Calculated properties

Crystal; Space group; Method; Mean density of states in a window of roughly ±0.2 eV centred on EF [states/eV per atom]
Zn₂Ag₄La; I4/mmm; WC; 0.488
In₃ZrHf₂; Cmmm; r2SCAN+rVV10; 0.556